Calculated properties

Crystal; System; Theory; Hirshfeld charge on the Ga atom [e]; Hirshfeld charge on each Cl atom [e]; Hirshfeld charge on the diisopropylamido ligand [e]
gaseous GaCl2(NiPr2); name: dichloro(diisopropylamido)gallium; ωB97X-D3(BJ); 0.51; -0.21; -0.09